Simulation summary

With GGA-PBEsol, we obtain for the (001) CoPSe surface (Pbca) (film thickness 11.1 Å) a computed smallest direct gap of 0.288 eV.
Calculations on a (100) slab of barium bismuth oxide Ba4Bi2O (I4mm) (film thickness 5.2 Å) with HSE06 (remark: doubtful: the cells may differ in a second way, such as a distortion that only some of them made, so their differences needn't come from the stated change) yield a computed band gap of 0.95 eV.
Calculations on Pt_Ir (14-fold site) in scandium iridium phosphide Sc2Ir5P2 (P4/mmm) (1/20 substitution) with GGA-PBEsol yield a density of states within about 0.4 eV of the Fermi level of 0.352 states/eV per atom.
With HSE06, we obtain for a (11-20) slab of beryllium cadmium mercury sulfide BeCdHgS3 (P3m1) (film thickness 7.8 Å) a computed smallest direct gap of 2.578 eV.
With LAK, we obtain for Au_Si (next to 6 Co and 3 Ti) in titanium cobalt silicide TiCoSi (P-62m) (16.7% Au substitution) (remark: doubtful: the average over energy may be far from the value at the Fermi level itself, and can even change the other way) a density of states within about 0.4 eV of the Fermi level of 0.650 states/eV per atom.
Calculations on V_Se^0 (site 1 of 4) in a sheet of Pt3Se4Te2 (relative to the pure elements, supercell of 27 atoms) with GGA-PBEsol yield a defect formation energy of 2.04 eV.
With HSE03, we obtain for Sc_Y in intermetallic Y2Zn2In (P4/mbm) (1/12 substitution) a density of states within about 0.4 eV of the Fermi level of 0.597 states/eV per atom.
With HSE06, we obtain for the lanthanum zirconium palladium antimonide LaZrPd2Sb2 (P-3m1) a computed band gap of 0.00 eV.
Calculations on Bi_Te (site 1 of 2) in Pb5S2Te3 (C2/m) (1/9 substitution) with r2SCAN+SOC (remark: doubtful: it includes the strain energy of another functional's geometry) yield a substitution energy of 1.45 eV.
Calculations on a neutral Ga vacancy (5-fold site) in Ba2MgGa3Al4 (P-4m2) (30-atom cell) with r²SCAN yield a density of states within about 0.4 eV of the Fermi level of 0.333 states/eV per atom.
With SCAN, we obtain for Sn_Cd in cadmium telluride CdTe (1/16 substitution) a computed widest gap near the Fermi level of 0.639 eV and a computed gap between filled and empty levels of 0.639 eV. As measured, undoped CdTe (zinc blende, F-43m) has a band gap of 1.5 eV.
With r2SCAN+SOC, we obtain for the (10-10) surface of NbAu2 (P6/mmm) (8.0 Å film) a computed band gap of 0.00 eV.